Calculated properties

| compound | space group | method | remark | energy of mixing from Ru3IrO8 and Mo3IrO8 in the P2/m structure [meV/atom] |
|---|---|---|---|---|
| Mo₂RuIrO₈ | P2/m, no. 10 | GGA-PBEsol | doubtful: two programs disagree under PBEsol | -52.09 |
| MoRu₂IrO₈ | Pm, no. 6 | MS2 | doubtful: it includes the strain energy of another functional's geometry | -11.25 |